Simulation summary

crystal, case, theory, result
solid Cu(C10H19N2)2 (C10H19N2 has SMILES C[N-]C(C)=CC(C)=NCC(C)C), "molecular crystal, space group C2/c, Z = 2 in the primitive cell", rev-vdW-DF2, mean Cu-N bond length 1.966 Å; shortest intermolecular d(C···H) 2.70 Å; shortest H···H contact between neighboring molecules 2.18 Å; shortest C···C contact between neighboring molecules 3.52 Å
solid Cu2(iPr-amd)2, "molecular crystal, space group C2/c, 4 formula units per primitive cell", rev-vdW-DF2, mean Cu-N bond length 1.879 Å; mean bridged Cu-Cu distance 2.419 Å; shortest intermolecular d(C···H) 2.73 Å; shortest H···H contact between neighboring molecules 2.21 Å; shortest C···C contact between neighboring molecules 3.39 Å; shortest intermolecular d(Cu···C) 3.66 Å